{"formula": "Mg at the (20-21)[1-210] symmetric tilt grain boundary in hcp Ru", "case": "one solute atom per 0.72 nm²", "xc": "RPBE", "remark": "the same calculation in r2SCAN missed its lab check", "ΔE_seg for the most stable segregation site, bulk Ru substitutional reference (negative = attractive) [eV]": -0.94}
{"formula": "Ni at the Ru(0001)/Ta-terminated WC-type TaN(0001) coincidence interface", "case": "interfacial solute density of one atom per 1.01 nm², 16:13 surface cells in coincidence at 13.9°, TaN side strained by 2.2% and 2.2%", "xc": "PBEsol", "remark": "not checked against measurements; an idealized interface, with no sites tried inside the TaN", "ΔE_seg for the most stable segregation site, bulk Ru substitutional reference (negative = attractive) [eV]": -0.72}
{"formula": "Fe at the Ru/TiN coincidence phase boundary, (0001) plane of Ru against the Ti-terminated (111) plane of TiN", "case": "interfacial solute density of one atom per 1.01 nm², 16:13 surface cells in coincidence at 13.9°, TiN side strained by 0.3% and 0.3%", "xc": "RPBE", "remark": "not checked against measurements; an idealized interface, with no sites tried inside the TiN", "ΔE_seg for the most stable segregation site, bulk Ru substitutional reference (negative = attractive) [eV]": -0.21}